Calculated properties

crystal & symmetry & system & theory & result \\
\hline
Tb₃GaTe₂ & Immm & - & r2SCAN & elastic shear modulus 35 GPa; tensile modulus 89 GPa \\
TaNb₁₂Al₃ & Pmmm & (212) slab & r2SCAN & work function Φ 3.92 eV \\
boron subarsenide (B₆As) & - & temperature: 300, mass of: As, mass: 300.0 & Boltzmann equation in r2SCAN, with As's mass set to 300 & wave-like tunneling fraction of the lattice thermal conductivity at 300 K from the Boltzmann transport equation in r2SCAN with the mass of one element altered 0.19 %; r2SCAN BTE 4ph share of heat-carrying phonon scattering at T = 300 K with mass substitution on one element 1.3 %; κ-weighted median phonon MFP at 300 K with mass substitution on one element (Boltzmann transport, r2SCAN meta-GGA) 748.7 nm; BTE-calculated LTC along the a axis at 300 K using r2SCAN with one element assigned a different mass 106.71 W m-1 K-1; κ_L along b at 300 K (r2SCAN, phonon BTE, modified mass for one element) 106.71 W m-1 K-1; phonon thermal conductivity in the c direction at 300 K from the BTE with r2SCAN force constants and one element assigned a different mass 91.88 W m-1 K-1 \\
BiThTe & P4/nmm & - & r2SCAN+rVV10 & principal plasma energy ratio ħω_p,mid/ħω_p,max 1; total solar absorptance of a smooth, flat surface 52 %; daylight transmittance at a film thickness of 200 nm 0.00 %; −ε_1/ε_2 at 555 nm 0.00; reflectivity R(λ = 555 nm) 38 %; absolute reflectance anisotropy between polarizations at 555 nm 10 points \\
LiPbHoSe3 & Pnma & - & r2SCAN+rVV10 with the gap of HSE06, with independent particles & film extinction coefficient at 248 nm 2.76; n_film(248 nm) 2.41 \\
LiRa3Zr5Ta3O21 & Cmc21 & - & r2SCAN & elastic shear modulus 71 GPa; tensile modulus 184 GPa \\
SiSe & Pnma & - & AMSET without the carriers' screening of phonons (r2SCAN's bands fitted to HSE06's, with spin-orbit coupling) & AMSET thermopower at 600 K for 10¹⁹ cm⁻³ hole doping 319 μV/K; hole POP scattering rate at 600 K (undoped crystal) 62.4 per ps; relative contribution of polar optical phonons to hole scattering in the pure crystal at 600 K 61 %; σ (p = 10¹⁹ cm⁻³, 600 K, AMSET) 40 S/cm \\
BaInGeF & P3m1 & - & HSE06 with spin-orbit coupling where it matters, over all directions & effective mass of electrons 0.06 m_0 \\